Crystal  System  Theory  Remark  Result
perovskite-type SrTiO$_3$ in which barium replaces 4 of the strontium atoms in 8 formula units  one quasi-random cell, (001) film at -3% biaxial strain, space group P42mc, pseudocubic axes a ≤ b, single domain at 0 K and fixed strain  GGA-PBEsol  the same calculation in r2SCAN+rVV10 missed its lab check; for one orientation of the dopants; the cell is polar, so this may be a frozen ferroelectric's response; omits the quantum motion that keeps real SrTiO3 non-polar  mean static permittivity 49.1; static permittivity normal to the film 23.0; static permittivity along a 62.1; static permittivity along b 62.1; static permittivity along c 23.0
polar orthorhombic (Pca21) HfO2 with Sr on 3.12% of the cation sites and compensating vacancies on 1.56% of the O sites  (001) film at +2% biaxial strain, one quasi-random Hf31SrO63 cell  GGA-PBEsol  not checked against measurements  mean static permittivity (at fixed strain) 25.2; static permittivity normal to the film (at fixed strain) 25.6; mean optical permittivity 5.06; static permittivity along the long axis a (at fixed strain) 21.8; static permittivity along b (at fixed strain) 28.2; static permittivity along the polar axis c (at fixed strain) 25.6
monoclinic (P21/c) ZrO2 with La on 12.5% of the cation sites and compensating vacancies on 3.12% of the O sites  clamped to the polar phase's (111) plane at +2% biaxial strain, in its own lowest orientation, one quasi-random Zr28La4O62 cell  r2SCAN+rVV10  not checked against measurements  mean static permittivity (at fixed strain) 22.7; static permittivity normal to the film (at fixed strain, with its long axis at about 55° to the film's normal, its twofold axis at about 55° to the film's normal and the normal within its obtuse angle) 22.8; mean optical permittivity 4.90; lowest principal static permittivity (at fixed strain) 20.5; middle principal static permittivity (at fixed strain) 22.7; highest principal static permittivity (at fixed strain) 24.8
Pca2₁ ZrO$_2$ with 3.12% Mg on cation sites, compensated by vacancies on 1.56% of O sites  (001) film at -3% biaxial strain, one quasi-random Zr31MgO63 cell  r2SCAN meta-GGA  not checked against measurements  mean static permittivity (at fixed strain) 23.7; static permittivity normal to the film (at fixed strain) 28.0; mean optical permittivity 4.98; static permittivity along the long axis a (at fixed strain) 19.8; static permittivity along b (at fixed strain) 23.5; static permittivity along the polar axis c (at fixed strain) 28.0
Pca2₁ ZrO$_2$ with 6.25% Ba on cation sites, compensated by vacancies on 3.12% of O sites  (111) film at -2% biaxial strain, one quasi-random Zr30Ba2O62 cell  DFT-LDA  not checked against measurements  mean static permittivity (at fixed strain) 24.5; static permittivity normal to the film (at fixed strain) 27.1; mean optical permittivity 5.44; static permittivity along the long axis a (at fixed strain) 21.1; static permittivity along b (at fixed strain) 23.7; static permittivity along the polar axis c (at fixed strain) 28.8
tetragonal (P42/nmc) Hf0.5Zr0.5O2 with Sc on 18.8% of the cation sites and compensating vacancies on 4.69% of the O sites  stress-free, one quasi-random Hf13Zr13Sc6O61 cell  r2SCAN meta-GGA  the same calculation in r2SCAN+rVV10 missed its lab check; the tetragonal cell is distorted, and is tetragonal only on average; nearer to cubic than to tetragonal  mean static permittivity (at fixed strain) 32.4; lowest principal static permittivity (at fixed strain) 26.5; middle principal static permittivity (at fixed strain) 31.1; highest principal static permittivity (at fixed strain) 39.5
Pca2_1 HfO$_2$:La with 6.25% La on the cation sublattice and 1.56% compensating plus 1.56% uncompensated V_O on the O sublattice  stress-free, one quasi-random Hf30La2O62 cell  r2SCAN meta-GGA  not checked against measurements  mean static permittivity (at fixed strain) 23.1; mean optical permittivity 5.06; static permittivity along the long axis a (at fixed strain) 20.4; static permittivity along b (at fixed strain) 24.5; static permittivity along the polar axis c (at fixed strain) 24.4
Ga-doped SrHfO$_3$ perovskite with 1 Ga on Hf sites and 1 interstitial hydrogen per 8 f.u.  lowest arrangement found, stress-free, space group P1, pseudocubic axes a ≤ b ≤ c, single domain at 0 K and fixed strain  DFT-LDA  the same calculation in r2SCAN+rVV10 missed its lab check  mean static permittivity 26.9; static permittivity along a 25.1; static permittivity along b 26.0; static permittivity along c 29.6
polar orthorhombic (Pca21) Hf0.5Zr0.5O2 with Be on 3.12% of the cation sites and compensating vacancies on 1.56% of the O sites  (001) film at -2% biaxial strain, one quasi-random Zr16Hf15BeO63 cell  DFT-LDA  not checked against measurements  mean static permittivity (at fixed strain) 21.9; static permittivity normal to the film (at fixed strain) 24.2; mean optical permittivity 5.25; static permittivity along the long axis a (at fixed strain) 18.6; static permittivity along b (at fixed strain) 22.8; static permittivity along the polar axis c (at fixed strain) 24.2
t-ZrO$_2$:Sr (P42/nmc) with 3.12% Sr on the cation sublattice and 1.56% charge-compensating V_O on the O sublattice  clamped to the polar phase's (001) plane at -1% biaxial strain, in its own lowest orientation, one quasi-random Zr31SrO63 cell  r2SCAN+rVV10  this method missed its lab check  mean static permittivity (at fixed strain) 47.0; static permittivity normal to the film (at fixed strain, with its fourfold axis in the film's plane) 63.3; lowest principal static permittivity (at fixed strain) 21.0; middle principal static permittivity (at fixed strain) 51.0; highest principal static permittivity (at fixed strain) 69.1
monoclinic (P21/c) Hf0.5Zr0.5O2 with Gd on 12.5% of the cation sites and compensating vacancies on 3.12% of the O sites  stress-free, one quasi-random Hf14Zr14Gd4O62 cell  r2SCAN meta-GGA  -  mean static permittivity (at fixed strain) 18.9; lowest principal static permittivity (at fixed strain) 16.2; middle principal static permittivity (at fixed strain) 19.4; highest principal static permittivity (at fixed strain) 21.0
t-ZrO$_2$:Sb (P42/nmc) with 18.8% Sb on the cation sublattice and 4.69% charge-compensating V_O on the O sublattice  stress-free, one quasi-random Zr26Sb6O61 cell  r2SCAN+rVV10  this method missed its lab check; the tetragonal cell is distorted, and is tetragonal only on average  mean static permittivity (at fixed strain) 33.2; lowest principal static permittivity (at fixed strain) 24.4; middle principal static permittivity (at fixed strain) 34.4; highest principal static permittivity (at fixed strain) 40.9
monoclinic (P21/c) Hf0.5Zr0.5O2 with Al on 9.38% of the cation sites and P on 9.38% of the cation sites  stress-free, one quasi-random Hf13Zr13Al3P3O64 cell  GGA-PBEsol  -  mean static permittivity (at fixed strain) 19.3; lowest principal static permittivity (at fixed strain) 16.4; middle principal static permittivity (at fixed strain) 19.8; highest principal static permittivity (at fixed strain) 21.9
Lu,Nb-codoped polar orthorhombic Hf$_{0.5}$Zr$_{0.5}$O$_2$ (Pca2₁) with 12.5% Lu and 12.5% Nb on the cation sites  stress-free, one quasi-random Hf12Zr12Lu4Nb4O64 cell  DFT-LDA  -  mean static permittivity (at fixed strain) 24.1; static permittivity along the long axis a (at fixed strain) 21.5; static permittivity along b (at fixed strain) 26.7; static permittivity along the polar axis c (at fixed strain) 24.1
anatase TiO$_2$ supercell of 16 formula units with 2 Ti replaced by Bi and 1 O vacancy  lowest arrangement found, stress-free, space group P-1, the ideal anatase cell's axes a ≤ b, single domain at 0 K and fixed strain  DFT-LDA  the same calculation in r2SCAN+rVV10 missed its lab check; the anatase cell is partly reconstructed  mean static permittivity 38.0; static permittivity along a 34.1; static permittivity along b 48.1; static permittivity along c 31.8
tetragonal P42/nmc Hf$_{0.5}$Zr$_{0.5}$O$_2$ with Lu and Ta substituting 6.25% and 6.25% of the cations, respectively  stress-free, one quasi-random Hf14Zr14Lu2Ta2O64 cell  r2SCAN meta-GGA  the same calculation in r2SCAN+rVV10 missed its lab check; linear only in small fields  mean static permittivity (at fixed strain) 66.0; lowest principal static permittivity (at fixed strain) 19.6; middle principal static permittivity (at fixed strain) 78.1; highest principal static permittivity (at fixed strain) 100.5
rutile TiO2 with 1 Gd for Ti and 1 interstitial H in 8 formula units  lowest arrangement found, stress-free, space group P1, the ideal rutile cell's axes a ≤ b, single domain at 0 K and fixed strain  GGA-PBEsol  the same calculation in r2SCAN+rVV10 missed its lab check; the cell is polar, so this may be a frozen ferroelectric's response; undoped rutile TiO2 comes out much too soft  mean static permittivity 60.9; static permittivity along a 51.6; static permittivity along b 60.7; static permittivity along c 70.4
P21/c monoclinic phase of Hf$_{0.75}$Zr$_{0.25}$O$_2$ with Ba dopants at 3.12% of cation sites and charge-neutralizing O vacancies at 1.56% of sites  stress-free, one quasi-random Hf23Zr8BaO63 cell  HSE06 hybrid DFT  -  mean static permittivity (at fixed strain) 18.0; lowest principal static permittivity (at fixed strain) 15.3; middle principal static permittivity (at fixed strain) 18.9; highest principal static permittivity (at fixed strain) 19.7
m-phase ZrO$_2$ (P21/c) containing aluminum at 6.25% and tantalum at 6.25% of all cations  clamped to the polar phase's (001) plane at 0% biaxial strain, in its own lowest orientation, one quasi-random Zr28Al2Ta2O64 cell  r2SCAN+rVV10  not checked against measurements  mean static permittivity (at fixed strain) 20.5; static permittivity normal to the film (at fixed strain, with its long axis along the film's normal and its twofold axis in the film's plane) 16.9; mean optical permittivity 4.89; lowest principal static permittivity (at fixed strain) 16.7; middle principal static permittivity (at fixed strain) 22.3; highest principal static permittivity (at fixed strain) 22.4
Te-substituted anatase TiO$_2$ (2 Te on Ti sites per 8 formula units)  one quasi-random cell, stress-free, space group P-1, the ideal anatase cell's axes a ≤ b, single domain at 0 K and fixed strain  DFT-LDA  the same calculation in r2SCAN+rVV10 missed its lab check  mean static permittivity 40.3; static permittivity along a 25.1; static permittivity along b 54.2; static permittivity along c 41.5
monoclinic (P21/c) ZrO2 with Gd on 6.25% of the cation sites, Ti on 3.12% of the cation sites and compensating vacancies on 1.56% of the O sites  stress-free, one quasi-random Zr29Gd2TiO63 cell  DFT-LDA  -  mean static permittivity (at fixed strain) 19.6; lowest principal static permittivity (at fixed strain) 16.6; middle principal static permittivity (at fixed strain) 20.1; highest principal static permittivity (at fixed strain) 22.0
t-Hf$_{0.75}$Zr$_{0.25}$O$_2$:La (P42/nmc) with 6.25% La on the cation sublattice and 1.56% charge-compensating V_O on the O sublattice  stress-free, one quasi-random Hf23Zr7La2O63 cell  DFT-LDA  the same calculation in r2SCAN+rVV10 missed its lab check; the tetragonal cell is distorted, and is tetragonal only on average; the cell is held, and may deform if free; linear only in small fields  mean static permittivity (at fixed strain) 33.5; lowest principal static permittivity (at fixed strain) 24.6; middle principal static permittivity (at fixed strain) 32.2; highest principal static permittivity (at fixed strain) 43.6
Pca2₁ Hf$_{0.25}$Zr$_{0.75}$O$_2$ with 12.5% Y on cation sites, compensated by vacancies on 3.12% of O sites  stress-free, one quasi-random Zr21Hf7Y4O62 cell  r2SCAN meta-GGA  a more distorted form of the stress-free polar phase is lower  mean static permittivity (at fixed strain) 25.6; static permittivity along the long axis a (at fixed strain) 22.0; static permittivity along b (at fixed strain) 25.1; static permittivity along the polar axis c (at fixed strain) 29.7
perovskite-type BaZrO$_3$ in which calcium replaces 6 of the barium atoms in 8 formula units  one quasi-random cell, stress-free, space group P42mc, pseudocubic axes a ≤ b ≤ c, single domain at 0 K and fixed strain  DFT-LDA  the same calculation in r2SCAN+rVV10 missed its lab check; the perovskite cell's tilts and polarity may come from its cation order; a very soft mode makes the permittivity uncertain along one axis; the cell is polar, so this may be a frozen ferroelectric's response  mean static permittivity 66.6; static permittivity along a 32.1; static permittivity along b 83.8; static permittivity along c 83.8